{"compound": "PdIrSi2", "space_group": "Pmn21", "system": "(001) in-plane biaxial strain of -1.5%", "method": "DFT-PBE", "electronic density of states near the Fermi level (within about 0.2 eV) [states/eV per atom]": 0.189, "strain-induced change in total energy [meV atom⁻¹]": 6.923, "half-trace of the in-plane stress tensor (compression negative) [GPa]": -5.077}
{"compound": "AlGa2Sc2N5", "space_group": "R3m", "method": "DFT-PBEsol", "directionally averaged hole effective mass (harmonic mean) [m_e]": 0.674}
{"compound": "Mo3TaS5Te3", "space_group": "Pm", "method": "DFT (LDA)", "electronic density of states near the Fermi level (within about 0.4 eV) [states/eV per atom]": 0.314}
{"compound": "AlAuH4", "space_group": "Cmmm", "method": "MS2", "electronic density of states near the Fermi level (within about 0.2 eV) [states/eV per atom]": 0.048}
{"compound": "CdMg2AsCl3", "space_group": "P4/mmm", "method": "PET-OMAD-S (machine-learned potential)", "elastic stiffness coefficient c44 [GPa]": 26.32}
{"compound": "ThCr2Si2-type BaCo2As2", "space_group": "I4/mmm", "method": "DFT-PBE", "electronic density of states near the Fermi level (within about 0.2 eV) [states/eV per atom]": 0.744, "spin polarisation in the vicinity of the Fermi level [%]": 30.50, "maximum local spin moment [μB]": 0.493}
{"compound": "Al2SeS", "space_group": "Pmn21", "method": "DFT-PBE", "ΔEf [eV per atom]": -0.74}
{"compound": "CdK2F2I2", "space_group": "P4/mmm", "method": "r²SCAN+D3(BJ)", "directionally averaged hole effective mass (harmonic mean) [m_e]": 0.828}
{"compound": "TiTaC", "space_group": "P3m1", "method": "WC", "average volume per atom [Å³ per atom]": 13.2}
{"compound": "Mo2ZrO8", "system": "freestanding sheet", "method": "HSE06@PBE", "calculated direct band gap [eV]": 5.193}
{"compound": "Mo2Ti2CN", "space_group": "I-4m2", "method": "DFT-r2SCAN", "average volume per atom [Å³ per atom]": 12.7}
{"compound": "VTiO4", "space_group": "I-4m2", "method": "PET-OMat-S (machine-learned potential)", "elastic stiffness coefficient c11 [GPa]": 109.3, "elastic stiffness coefficient c12 [GPa]": 329.0, "elastic stiffness coefficient c13 [GPa]": 128.9, "elastic stiffness coefficient c33 [GPa]": 189.2, "elastic stiffness coefficient c44 [GPa]": 45.08}
{"compound": "Sr2N", "space_group": "R-3m", "method": "DFT-r2SCAN", "ΔEf [eV per atom]": -0.71}
{"compound": "TiSiO4", "space_group": "Cmmm", "system": "+2% biaxial strain in the (001) plane, other dimensions held", "method": "DFT-r2SCAN", "strain-induced change in total energy [meV atom⁻¹]": 11.32, "half-trace of the in-plane stress tensor (compression negative) [GPa]": 10.05}
{"compound": "BaC2", "space_group": "R-3m", "method": "DFT-PBE", "theoretical density [g/cm³]": 4.567, "mean distance to the closest neighbouring atom [Å]": 1.870, "cell length a [Å]": 5.226, "lattice constant c [Å]": 7.442, "minimum nearest-neighbour distance for Ba [Å]": 3.078, "measured": "BaC2 (tetragonal, I4/mmm): density 3.895 g/cm³ (X-ray)"}
{"compound": "TiSrO3", "space_group": "P4mm", "system": "(001) in-plane biaxial strain of +1.6%", "method": "DFT-PBEsol", "lowest q = 0 optical phonon frequency ν_opt (minus sign if imaginary) [cm⁻¹]": -168.4}
{"compound": "t-ZrO2", "method": "HSE06@PBE", "calculated E_gap [eV]": 6.11, "measured": "band gap 5.78 eV (tetragonal, direct)"}
{"compound": "CaCdCo5Zn5", "space_group": "P3m1", "method": "DFT-PBEsol", "theoretical density [g/cm³]": 7.490, "mean distance to the closest neighbouring atom [Å]": 2.516, "cell length a [Å]": 4.909, "lattice constant c [Å]": 8.224, "average first-shell bond length around the Co site [Å]": 2.468}
{"compound": "BiBaO2Br", "space_group": "I4mm", "method": "DFT-PBE", "calculated E_gap [eV]": 1.87}
{"compound": "Cu3CdS4", "space_group": "P3m1", "method": "DFT-PBE", "electronic density of states near the Fermi level (within about 0.2 eV) [states/eV per atom]": 0.743}
{"compound": "Cs3RbBrICl2", "space_group": "P4/mmm", "method": "DFT-PBE", "remark": "doubtful", "directionally averaged hole effective mass (harmonic mean) [m_e]": 1.232}
{"compound": "Fe4LaCe", "space_group": "F-43m", "method": "DFT-PBEsol", "remark": "doubtful", "ΔEf [eV per atom]": 0.02}
{"compound": "Sb2STe2", "system": "freestanding sheet, +2.25% in-plane biaxial strain", "method": "PBE+D2", "strain-induced change in total energy [meV atom⁻¹]": 8.245, "mean in-plane stress (σxx + σyy)/2 (negative in compression) [N/m]": 1.904}
{"compound": "Ti3Si3N8", "space_group": "P-6", "method": "PET-OMat-S (machine-learned potential)", "average volume per atom [Å³ per atom]": 12.3}